{"formula": "surface-fluorinated α-Al2O3(0001) bearing 15.3 bridge-bonded F per nm²", "case": "surface Al atom (bonded to 3 O and 2 F; 1.2 Å below the adsorbate-free surface's top heavy atom) beside reacted SiH2 (turned into FH2Si (with F from the slab, on Al)), surface coverage 0.73 nm⁻²", "xc": "r2SCAN ΔSCF on r2SCAN+rVV10 geometries", "remark": "its lab check passed, but had no case like this; its calibration, in a metal, may not carry over; other products may be lower", "BE(Al 2p3/2) relative to E_vac of the surface prior to adsorption (single-line experimental calibration) [eV]": 81.68}
{"formula": "Cl_i in amorphous Ga2O3", "case": "averaged over sites, E_F = CBM, ½Cl2 reference", "xc": "r2SCAN", "remark": "a learned potential made the glass; not checked against measurements", "formation energy in charge state -1 [eV]": -1.20}